## (111̄)-oriented C₈F₁₂PtS₄ surface (P2₁/c)
r²SCAN+D4 results
surface energy: 0.09 J/m2

## Al₃Co₄Fe (Im3̄m)
r²SCAN results
mean energy of a set of vacancies: 1.71 eV

## As₄Ba₃Bi (Immm)
r²SCAN+rVV10 results
shear modulus: 20 GPa
Young's modulus: 52 GPa

## (211)-oriented zinc-blende HgTe surface
r²SCAN results
surface energy: 0.19 J/m2

## Ge₆₄O (Cm), without spin polarization
r²SCAN+rVV10 results
volume: 22.4 Å³/atom

## Al₇GaIn₂₄N₃₂ (P1)
r²SCANh results
energy of formation: -0.39 eV/atom

## BaO₄Ru (P2₁/c)
HSE06 results
calculated band gap: 2.50 eV

## Cr₃Ni₇ (C2/m)
r²SCAN results
bulk modulus: 182 GPa